Computed values

La2Mg3In4 [Cmce] | r²SCAN | closest Mg–In contact distance 2.89 Å | closest La–In contact distance 3.45 Å
CaRhZn₄ [No. 51] | r²SCAN | closest Rh–Zn contact distance 2.42 Å | closest Ca–Rh contact distance 2.78 Å